r2SCAN + SOC run on Bi₂Ge₂S₅ [#164], hole transport (remark: The undoped crystal's own electrons and holes change the coefficient by 10 μV/K or more up to 10¹⁹ per cm³ at 600 K and up to 10²⁰ at 900 K, and the second set's often at heavier doping and lower temperature too. Those values hang on the gap, and on giving electrons and holes the same relaxation time. r2SCAN usually makes a gap too narrow. HSE06 gives these bands a gap of 0.62 eV) finished: S (300 K, doping 1e+18 cm⁻³) = 547 μV K⁻¹, S (300 K, doping 1e+19 cm⁻³) = 351 μV K⁻¹, S (300 K, doping 1e+20 cm⁻³) = 177 μV K⁻¹, S (300 K, doping 1e+21 cm⁻³) = 62 μV K⁻¹
r2SCAN + SOC run on elpasolite AgCl₆Cs₂In finished: thermoelectric power of the undoped crystal at 900 K with density-of-states scattering = -838 μV K⁻¹
r²SCAN run on Ca₂O₃Zn [#36], at 600 K finished: median group velocity of heat-carrying phonons along the direction of lowest thermal conductivity = 2.3 km/s, median lifetime of phonons carrying heat along the worst-conducting direction = 4.0 ps
r2SCAN+rVV10 run on Ba₂S₂Te₂Zr [#139], at 300 K finished: phonon frequency below which 50% of the heat is carried = 55 cm-1, phonon frequency below which 90% of the heat is carried = 182 cm-1
r2SCAN + SOC run on O₆SnTa₂ [#15], electrons as charge carriers finished: S (900 K, doping 1e+18 cm⁻³) = -788 μV K⁻¹, S (900 K, doping 1e+19 cm⁻³) = -589 μV K⁻¹, S (900 K, doping 1e+20 cm⁻³) = -391 μV K⁻¹, S (900 K, doping 1e+21 cm⁻³) = -190 μV K⁻¹
HSE06 + SOC run on BiGaRh2S6 [P21/m] finished: intrinsic carrier conc. (T = 900 K) = 2.9e+16 cm⁻³
r2SCAN + SOC run on FK₂O₁₀ScSi₄ [#87], hole transport finished: peak relaxation-time-normalized power factor at 300 K = 8.7 ×10¹⁰ W/(m K² s), peak relaxation-time-normalized power factor at 600 K = 9.8 ×10¹⁰ W/(m K² s), peak relaxation-time-normalized power factor at 900 K = 9.1 ×10¹⁰ W/(m K² s)
HSE06 + SOC run on delta-O₃SiSr, hole transport finished: S (300 K, doping 1e+18 cm⁻³) = 691 μV K⁻¹, S (300 K, doping 1e+19 cm⁻³) = 493 μV K⁻¹, S (300 K, doping 1e+20 cm⁻³) = 294 μV K⁻¹, S (300 K, doping 1e+21 cm⁻³) = 93 μV K⁻¹
r²SCAN run on Ca₃O₁₀SeTe₂ [#4] finished: maximum longitudinal piezoelectric stress coefficient = 0.24 C/m2, magnitude of the hydrostatic piezoelectric coefficient dh = 3.6 pC/N, maximum thickness-mode electromechanical coupling coefficient k_t² = 1.7 %
r2SCAN+rVV10 and r2SCAN run on Cd₃MgS₄ [#215] finished: ν of the strongest IR band = 251 cm-1, IIR of the strongest band = 1347 km/mol, ΣI_IR = 2382 km/mol, maximum polar-mode LO frequency ωLO = 369 cm-1
r²SCAN run on Mg30CdZnO32 [P4/mmm], at 300 K finished: lattice contribution to the thermal conductivity parallel to a = 21 W/m·K, lattice thermal conductivity along the b axis = 21 W/m·K, κL,c = 23 W/m·K
r2SCAN+U run on AlCr₂GaO₆ [#146] finished: specific heat at constant volume at 298 K = 0.583 J/g·K
r2SCAN+rVV10 run on CuO₈Pt₃ [#166], at 300 K finished: median phonon group velocity (heat-carrying modes, κ_max direction) = 2.7 km/s, median phonon lifetime (heat-carrying modes, κ_max direction) = 31 ps
r²SCAN run on B₅Ca₃La₃O₁₅ [#186] finished: maximum longitudinal piezoelectric stress coefficient = 0.07 C/m2, maximum longitudinal piezoelectric strain coefficient = 0.4 pC/N, max. piezo charge constant d (shear mode) = 0.9 pC/N, magnitude of the hydrostatic piezoelectric coefficient dh = 0.3 pC/N, piezoelectric voltage constant g33 maximized over crystal orientation = 3.6 mV m/N, maximum thickness-mode electromechanical coupling coefficient k_t² = 0.0 %
HSE06 + SOC run on CrVO4-type InPO4 [Cmcm], electrons finished: S (600 K, doping 1e+18 cm⁻³) = -460 μV K⁻¹, S (600 K, doping 1e+19 cm⁻³) = -266 μV K⁻¹, S (600 K, doping 1e+20 cm⁻³) = -101 μV K⁻¹
r2SCAN+U run on Cr₃O₈P₂ [#14] finished: average phonon frequency of the Cr atoms = 223 cm-1, average phonon frequency of the P atoms = 638 cm-1, average phonon frequency of the O atoms = 519 cm-1